r2SCAN-D4//ωB97X-D3(BJ) predicts that the gas-phase dissociative electron attachment e⁻ + Zn(SH) → Zn + SH⁻ (remark: not checked against measurements) has a thermochemical onset at 0 K of -0.79 eV.
ωB97M-V//ωB97X-D3(BJ) gives dissociative electron ionisation of an isolated BrF3 molecule into BrF2⁺, atomic fluorine and 2 outgoing electrons (remark: not checked against measurements) a thermochemical onset at 0 K of 12.82 eV.
CCSD(T)//ωB97X-D3(BJ) gives the reaction ZrF4(g) + e⁻ → ZrF3(g) + F⁻(g) (remark: not checked against measurements) a thermochemical onset at 0 K of 3.41 eV.
CCSD(T)//ωB97X-D3(BJ) predicts that the gas-phase dissociative electron attachment e⁻ + 4-FC6H4NH2 → C6H5FN (SMILES [NH]c1ccc(F)cc1) + H⁻ (parent molecule: 4-fluoroaniline) (remark: not checked against measurements) has a thermochemical onset at 0 K of 3.12 eV.
PBE0-D3(BJ)//ωB97X-D3(BJ) predicts that the reaction HfCl3(OAc)(g) + e⁻ → HfCl3(g) + OAc⁻(g) (remark: not checked against measurements) has a thermochemical onset at 0 K of 2.44 eV.
ωB97M-V//ωB97X-D3(BJ) predicts that the gas-phase dissociative electron attachment e⁻ + GeH2(NMe2)2 → GeH(NMe2)2⁻ + H (remark: not checked against measurements) has a thermochemical onset at 0 K of 1.71 eV.
B2GP-PLYP-D3(BJ)//ωB97X-D3(BJ) gives the gas-phase dissociative electron attachment e⁻ + SH(NMe2) → S(NMe2) + H⁻ (remark: not checked against measurements) a thermochemical onset at 0 K of 2.29 eV.
PBE0-D3(BJ)//ωB97X-D3(BJ) predicts that the gas-phase ion-pair formation e⁻ + SiMeCl3 → SiMeCl2⁺ + Cl⁻ + e⁻ (remark: not checked against measurements) has a thermochemical onset at 0 K of 8.49 eV.